First-principles data

aqueous oxidation of the Si-Si bond of SiH3-SiH3 (a cluster model of silicon) by H2O2 with HCl, 3 extra waters included explicitly, relative to the preassociated etchant at 1 M, multistep oxidation path
functional: ωB97M-V/SMD//B3LYP-D4
remark: this method missed its lab check
G(reactant complex) − G(separated reactants) at 25 °C: 33.7 kJ mol⁻¹
Gibbs free energy of the intermediate (adduct) relative to the separated reactants at 25 °C: 133.0 kJ mol⁻¹
ΔG of the product complex vs. separated reactants (25 °C): -479.3 kJ mol⁻¹

aqueous Si-N bond cleavage of Si(NH$_2$)$_2$-NH in the Si(NH$_2$)$_2$NH(SiH$_2$NH)$_3$ ring (silicon nitride cluster model) by HF with H$_3$O⁺, reactants plus 3 explicit H2O, preformed etchant complex conc. 1 M, associative mechanism
functional: r2SCAN-D4/SMD//B3LYP-D4
remark: this method missed its lab check
G(reactant complex) − G(separated reactants) at 25 °C: -31.8 kJ mol⁻¹
ΔG‡(TS1) vs. separated reactants (Si–O formation, 25 °C): -14.6 kJ mol⁻¹
free-energy difference at 25 °C (first intermediate, an adduct, minus separated reactants): -45.6 kJ mol⁻¹
free energy of the second transition state (2 hydrogen transfers) with respect to the isolated reactants at 25 °C: -41.0 kJ mol⁻¹
ΔG of the second intermediate vs. separated reactants (adduct, 25 °C): -75.9 kJ mol⁻¹
G$_{rel}$ of the 3rd TS (3 H transfers, T = 25 °C, separated reactants as reference): -55.0 kJ mol⁻¹

H$_3$PO$_4$-assisted hydrolysis of the Si–O bond in SiF$_3$-OGa(OH)$_2$(H$_2$O) (gallium silicate cluster model) in aqueous solution, extra explicit waters: 3, etchant: 1 M, mechanism: associative
functional: r2SCAN-D4/SMD//B3LYP-D4
remark: this method missed its lab check; includes the metal's uptake of water; the metal may hold too few waters; forms with a further bridge, which can be much lower, were left out
G(reactant complex) − G(separated reactants) at 25 °C: -36.2 kJ mol⁻¹
ΔG‡(TS1) vs. separated reactants (Si–O formation, 25 °C): -0.6 kJ mol⁻¹
free-energy difference at 25 °C (first intermediate, an adduct, minus separated reactants): -12.8 kJ mol⁻¹
free energy of the second transition state (2 hydrogen transfers) with respect to the isolated reactants at 25 °C: -10.1 kJ mol⁻¹
ΔG of the second intermediate vs. separated reactants (adduct, 25 °C): -23.9 kJ mol⁻¹
ΔG of the product complex vs. separated reactants (25 °C): -35.2 kJ mol⁻¹

aqueous H$_2$O$_2$ oxidation, with HF participating, of the Si–Ge bond in a cluster mimicking SiGe (Si(GeH$_3$)$_2$(OH)-GeH$_3$), 3 extra waters included explicitly, relative to the preassociated etchant at 1 M, multistep oxidation path
functional: ωB97M-V/C-PCM//B3LYP-D4
remark: this method missed its lab check
G(reactant complex) − G(separated reactants) at 25 °C: 24.1 kJ mol⁻¹
free energy of TS1 with respect to the isolated reactants at 25 °C (Si–O formation with 2 H transfers): 99.8 kJ mol⁻¹
Gibbs free energy of the intermediate (adduct) relative to the separated reactants at 25 °C: 46.4 kJ mol⁻¹
ΔG of the product complex vs. separated reactants (25 °C): -424.2 kJ mol⁻¹

aqueous-phase Si–F scission of Si(OH)$_3$-F by the OH⁻ ion, extra explicit waters: 2, etchant: 1 M, mechanism: associative
functional: LC-ωPBE-D3(BJ)/SMD//B3LYP-D4
remark: this method missed its lab check
G(reactant complex) − G(separated reactants) at 25 °C: -30.5 kJ mol⁻¹
Gibbs free energy of the first transition state (Si-O bond formation and H transfer) relative to the separated reactants at 25 °C: 21.4 kJ mol⁻¹
Gibbs free energy of the intermediate (adduct) relative to the separated reactants at 25 °C: -29.8 kJ mol⁻¹
G(TS2) − G(separated reactants) for the Si–F bond-breaking step at 25 °C: -23.9 kJ mol⁻¹
ΔG of the product complex vs. separated reactants (25 °C): -48.1 kJ mol⁻¹

the aqueous cleavage of the Ge-O bond of Ge(OH)3-OSiH3 (a cluster model of SiGe's oxide) by HF, 6 further explicit waters, etchant at 1 mol/L, associative path
functional: ωB97M-V/SMD//B3LYP-D4
remark: this method missed its lab check
G(reactant complex) − G(separated reactants) at 25 °C: 20.2 kJ mol⁻¹
ΔG‡(TS1) vs. separated reactants (Ge–F formation, 25 °C): 36.8 kJ mol⁻¹
free-energy difference at 25 °C (first intermediate, an adduct, minus separated reactants): 13.9 kJ mol⁻¹
free energy of the second transition state (2 hydrogen transfers) with respect to the isolated reactants at 25 °C: 25.8 kJ mol⁻¹
ΔG of the second intermediate vs. separated reactants (adduct, 25 °C): 19.5 kJ mol⁻¹
relative Gibbs energy of TS3 (Ge-O scission, 25 °C, separated reactants = 0): 28.5 kJ mol⁻¹

oxidation of the Si-Si bond in the SiGe cluster model Si(OH)$_3$-Si(SiH$_3$)$_2$GeH$_3$ by aqueous H$_2$O$_2$, reactants plus 3 explicit H2O, etchant conc. 1 M, multistep oxidative route
functional: r2SCAN-D4/SMD//B3LYP-D4
remark: this method missed its lab check
G(reactant complex) − G(separated reactants) at 25 °C: 8.5 kJ mol⁻¹
Gibbs free energy of the intermediate (adduct) relative to the separated reactants at 25 °C: 50.0 kJ mol⁻¹
free energy of the second transition state (Si–O bond forming, Si–Si and O–O bonds breaking, hydrogen transfer) with respect to the isolated reactants at 25 °C: 48.5 kJ mol⁻¹
ΔG of the product complex vs. separated reactants (25 °C): -495.9 kJ mol⁻¹

hydrolysis of the Si-Si bond in Si(OH)$_3$-SiH$_2$F (a cluster model of silicon) in aqueous solution, neat H₂O, associative path, 3 added explicit H₂O
functional: PBE0-D3(BJ)/SMD//B3LYP-D4
remark: this method missed its lab check
G(reactant complex) − G(separated reactants) at 25 °C: 9.1 kJ mol⁻¹
ΔG‡(TS1) vs. separated reactants (Si–O formation, 25 °C): 53.7 kJ mol⁻¹
free-energy difference at 25 °C (first intermediate, an adduct, minus separated reactants): 45.6 kJ mol⁻¹
ΔG(separated reactants → TS2) at 25 °C (H transfer with Si–Si bond breaking): 96.7 kJ mol⁻¹
second-intermediate free energy referenced to the free reactants (bond broken, entering group bonded to the centre, 25 °C): 63.9 kJ mol⁻¹
G$_{rel}$ of the 3rd TS (3 H transfers, T = 25 °C, separated reactants as reference): 60.2 kJ mol⁻¹

aqueous cleavage of the Si-O bond of Si(CH$_2$CH$_2$CF$_3$)(CH$_3$)$_2$-OSiH$_3$ (a cluster model of a silylated oxide or low-k film) by H$_3$PO$_4$, adduct-free direct pathway, 1 M etchant, 3 added explicit waters
functional: ωB97M-V/SMD//B3LYP-D4
remark: this method missed its lab check
G(reactant complex) − G(separated reactants) at 25 °C: 24.2 kJ mol⁻¹
free-energy barrier from the separated reactants for forming one Si–O bond and cleaving another Si–O bond with 3 hydrogen transfers at 25 °C: 104.2 kJ mol⁻¹
ΔG of the product complex vs. separated reactants (25 °C): 19.4 kJ mol⁻¹

the aqueous cleavage of the Ti-O bond of Ti(OH)3-OTi(OH)3 (a cluster model of TiO2) by HF, 4 further explicit waters, etchant at 1 mol/L, a path on which the metal first binds the new group
functional: LC-ωPBE-D3(BJ)/SMD//B3LYP-D4
remark: this method missed its lab check; includes the metal's uptake of water; the metal may hold too few waters; forms with a further bridge, which can be much lower, were left out
G(reactant complex) − G(separated reactants) at 25 °C: 2.7 kJ mol⁻¹
ΔG‡(TS1) vs. separated reactants (Ti–F formation, 25 °C): 15.8 kJ mol⁻¹
free energy at 25 °C of the intermediate with the bond unbroken and a new non-aqua ligand on the metal centre, relative to the isolated reactants: -35.4 kJ mol⁻¹
G(TS2) − G(separated reactants) for the Ti–O bond-breaking step at 25 °C: -2.8 kJ mol⁻¹
ΔG of the product complex vs. separated reactants (25 °C): -3.2 kJ mol⁻¹

Si–O bond cleavage in Si(OSiH$_3$)$_3$-OH (a cluster model of SiO$_2$) by NH$_3$ in aqueous solution, extra explicit waters: 3, etchant: 1 M, mechanism: associative
functional: r2SCAN-D4/SMD//B3LYP-D4
remark: this method missed its lab check
G(reactant complex) − G(separated reactants) at 25 °C: 12.8 kJ mol⁻¹
free energy of the second transition state (2 hydrogen transfers) with respect to the isolated reactants at 25 °C: 116.1 kJ mol⁻¹
ΔG of the second intermediate vs. separated reactants (adduct, 25 °C): 120.4 kJ mol⁻¹
free energy of the H-transfer transition state TS3 relative to the isolated reactants at 25 °C: 121.1 kJ mol⁻¹

the aqueous cleavage of the Si-Si bond of SiH2(SiH3)-SiH3 (a cluster model of silicon) by HF2⁻, 4 further explicit waters, etchant at 1 mol/L, associative path
functional: LC-ωPBE-D3(BJ)/SMD//B3LYP-D4
remark: this method missed its lab check
G(reactant complex) − G(separated reactants) at 25 °C: 30.5 kJ mol⁻¹
free energy of TS1 with respect to the isolated reactants at 25 °C (Si–F formation with 2 H transfers): 66.4 kJ mol⁻¹
Gibbs free energy of the intermediate (adduct) relative to the separated reactants at 25 °C: 65.2 kJ mol⁻¹
relative Gibbs energy of TS2 at 25 °C (Si-Si bond cleavage and 2 H transfers, separated reactants = 0): 116.8 kJ mol⁻¹
ΔG of the product complex vs. separated reactants (25 °C): -46.7 kJ mol⁻¹

Ti–O bond cleavage in TiF$_3$-OTi(OH)$_3$ (a cluster model of TiO$_2$) by HF in aqueous solution, 3 extra explicit H2O, [etchant] = 1 M, incoming ligand coordinates to the metal first
functional: PBE0-D3(BJ)/SMD//B3LYP-D4
remark: this method missed its lab check; includes the metal's uptake of water; the metal may hold too few waters; forms with a further bridge, which can be much lower, were left out
G(reactant complex) − G(separated reactants) at 25 °C: -21.2 kJ mol⁻¹
Gibbs free energy of the first transition state (Ti-F bond formation and H transfer) relative to the separated reactants at 25 °C: 10.9 kJ mol⁻¹
free-energy difference at 25 °C (first intermediate, with the bond intact and a non-water entering group attached to the metal, minus separated reactants): -48.9 kJ mol⁻¹
ΔG‡(TS2, H transfer) measured from the separated reactants at 25 °C: -21.8 kJ mol⁻¹
free energy of intermediate 2, with the bond unbroken and a new non-aqua ligand on the metal centre, relative to the isolated reactants at 25 °C: -24.9 kJ mol⁻¹
relative Gibbs energy of TS3 (Ti-O scission, 25 °C, separated reactants = 0): 1.0 kJ mol⁻¹

Ge–Si bond cleavage in Ge(SiH$_3$)(OH)$_2$-SiH$_3$ (a cluster model of SiGe) by HF in aqueous solution, adduct-free direct pathway, 1 M etchant, 4 added explicit waters
functional: r2SCAN-D4/SMD//B3LYP-D4
remark: this method missed its lab check
G(reactant complex) − G(separated reactants) at 25 °C: 11.6 kJ mol⁻¹
Gibbs energy at 25 °C of transition state 1 (Ge–F formation with Ge–Si scission) with respect to the infinitely separated reactants: 139.5 kJ mol⁻¹
Gibbs energy with respect to the infinitely separated reactants of the intermediate with the bond cleaved and a new group attached to the centre at 25 °C: 133.1 kJ mol⁻¹
free energy of the second transition state (2 hydrogen transfers) with respect to the isolated reactants at 25 °C: 127.7 kJ mol⁻¹
ΔG of the product complex vs. separated reactants (25 °C): -14.5 kJ mol⁻¹

aqueous oxidation of the Si-Si bond of SiF3-SiH2PH2 (a cluster model of phosphorus-doped silicon) by H2O2, reactants plus 3 explicit H2O, etchant conc. 1 M, multistep oxidative route
functional: LC-ωPBE-D3(BJ)/SMD//B3LYP-D4
remark: this method missed its lab check
G(reactant complex) − G(separated reactants) at 25 °C: 27.2 kJ mol⁻¹
ΔG‡(TS1) vs. separated reactants (Si–O formation, 25 °C): 39.2 kJ mol⁻¹
free-energy difference at 25 °C (first intermediate, an adduct, minus separated reactants): 33.8 kJ mol⁻¹
ΔG of the second intermediate vs. separated reactants (adduct, 25 °C): 34.3 kJ mol⁻¹
free energy of transition state 3 relative to the isolated reactants, Si-O bond forming while the Si-Si and O-O bonds break with H transfer, 25 °C: 74.6 kJ mol⁻¹
ΔG of the product complex vs. separated reactants (25 °C): -517.1 kJ mol⁻¹

aqueous-phase acidic Si–F hydrolysis with H$_3$O⁺ in a Si(SiH$_3$)$_3$–F cluster representing silicon after halogen etching, extra explicit waters: 4, etchant: 1 M, mechanism: associative
functional: LC-ωPBE-D3(BJ)/SMD//B3LYP-D4
remark: this method missed its lab check; probably too high, as the hydronium must stay beside the bond
G(reactant complex) − G(separated reactants) at 25 °C: 27.2 kJ mol⁻¹
Gibbs free energy of the intermediate (adduct) relative to the separated reactants at 25 °C: 66.1 kJ mol⁻¹
ΔG of the product complex vs. separated reactants (25 °C): 40.3 kJ mol⁻¹